{"compound": "PdAg2", "space_group": "I4/mmm", "method": "DFT-PBEsol", "average volume per atom [A^3/atom]": 15.9}
{"compound": "Hf4GaSnN2", "space_group": "P-6m2", "method": "DFT-PBEsol", "average volume per atom [A^3/atom]": 15.7}
{"compound": "SbGaO2S", "space_group": "P4mm", "method": "DFT-HSE06", "average volume per atom [A^3/atom]": 15.4}
{"compound": "Y3Sn3Ge", "space_group": "Cmcm", "method": "DFT-r2SCAN", "average volume per atom [A^3/atom]": 26.3}